BeO (space group P63mc), wurtzite structure by r2SCAN meta-GGA -> Bader charge of Be (on the site beside 4 O) 1.73 e, Bader charge of O (on the site beside 4 Be) -1.73 e
TiTaN2 (space group I41/amd), Be(Ta) center, ordered alloy by r2SCAN meta-GGA -> Bader charge of Be 1.74 e, magnetic moment of Be 0 μB, relaxation volume -3.1 Å³, shortest Be-N distance 1.71 Å
beryllium interstitial in hydrogenated silicon nitride glass (SiN:H), 20 at.% hydrogen, q = +2, average of the lowest-energy sites of the cells by r2SCAN meta-GGA (remark: the glass is a bond-switching model) -> Bader charge of Be 1.72 e, net spin moment 0.0 μB
Ti3SiC2 (space group P63/mmc), Be(Ti) center, most stable of the symmetry-inequivalent sites by r2SCAN meta-GGA -> Bader charge of Be 1.66 e, magnetic moment of Be 0 μB, relaxation volume -2.0 Å³, shortest Be-C distance 1.85 Å